Computed values

compound, symmetry, theory, high-frequency dielectric constant, refractive index, double refraction, sub-bandgap reflectance, electronic polarizability α_e [Å³ per formula unit]
tetragonal Hf2TiO6, "P4_2/mnm, No. 136", HSE06, 4.67, 2.16, 0.122, 0.135, 14.0
monoclinic Ca4TeSe3, "P2/c, No. 13", HSE06, 5.19, 2.28, 0.003, 0.152, 30.4